zinc-blende SiC, (110) slab, H-terminated 6.1 Å slab by DFT-LDA → VBM depth below vacuum 5.32 eV
TlSbSn2O6 in Amm2, (010) surface, 8.6 Å film by optB88-vdW → VBM depth below vacuum 5.37 eV